{"formula": "Nb3Te4 (10-10) with a NbRu (110) overlayer", "xc": "r2SCAN+rVV10", "separation work [J/m²]": 2.40, "shortest interatomic distance across the interface [Å]": 2.44, "contact potential difference (CPD) [eV]": -0.225}